Computed values

Crystal & Space group & Theory & Result \\
\hline
Er2Si2O7 & P2_1/c, no. 14 & r²SCAN & Er 5d PDOS per atom integrated over occupied states 1.1; normalized first moment of the occupied Er 5d projected density of states about the VBM -2.75 eV; Si 3p PDOS per atom integrated over occupied states 0.9; normalized first moment of the occupied Si 3p projected density of states about the VBM -3.91 eV; O 2p PDOS per atom integrated over occupied states 5.1; normalized first moment of the occupied O 2p projected density of states about the VBM -2.20 eV \\
Ca2Ag5 & Ibam, no. 72 & r²SCAN & Ag 4d PDOS per atom integrated over occupied states 9.9; mean energy of the filled silver 4d states measured from the Fermi level -4.96 eV \\
AgHfF5 & Immm & r²SCAN & Ag 4d PDOS per atom integrated over occupied states 10; normalized first moment of the occupied Ag 4d projected density of states about the VBM -0.79 eV; Hf 5d PDOS per atom integrated over occupied states 1.4; normalized first moment of the occupied Hf 5d projected density of states about the VBM -5.51 eV; F 2p PDOS per atom integrated over occupied states 5.6; normalized first moment of the occupied F 2p projected density of states about the VBM -4.57 eV \\
pyrochlore Nd2Sn2O7 & - & r²SCAN & O 2p PDOS per atom integrated over occupied states 5.0; normalized first moment of the occupied O 2p projected density of states about the VBM -1.83 eV \\
HfCuGaAl & Pmmm, no. 47 & r²SCAN & Hf 5d PDOS per atom integrated over occupied states 3.5; mean energy of the filled hafnium 5d states measured from the Fermi level -2.43 eV; Cu 3d PDOS per atom integrated over occupied states 9.7; mean energy of the filled copper 3d states measured from the Fermi level -3.21 eV; Ga 4s PDOS per atom integrated over occupied states 1.0; mean energy of the filled gallium 4s states measured from the Fermi level -6.95 eV \\
CeCoGa & C2/m, no. 12 & r²SCAN & Ga 4s PDOS per atom integrated over occupied states 1.1; mean energy of the filled gallium 4s states measured from the Fermi level -6.88 eV; Ga 4p PDOS per atom integrated over occupied states 2.1; mean energy of the filled gallium 4p states measured from the Fermi level -2.60 eV \\
ReCl5 & P2_1/c, no. 14 & r2SCAN+rVV10 & Re 5d PDOS per atom integrated over occupied states 4.9; mean energy of the filled rhenium 5d states measured from the Fermi level -4.05 eV; Cl 3p PDOS per atom integrated over occupied states 5.2; mean energy of the filled chlorine 3p states measured from the Fermi level -3.25 eV \\
IrPd2Pt9 & P4/mmm, no. 123 & r²SCAN & Ir 5d PDOS per atom integrated over occupied states 7.9; mean energy of the filled iridium 5d states measured from the Fermi level -3.30 eV; Pd 4d PDOS per atom integrated over occupied states 9.2; mean energy of the filled palladium 4d states measured from the Fermi level -2.86 eV; Pt 5d PDOS per atom integrated over occupied states 8.9; mean energy of the filled platinum 5d states measured from the Fermi level -3.46 eV \\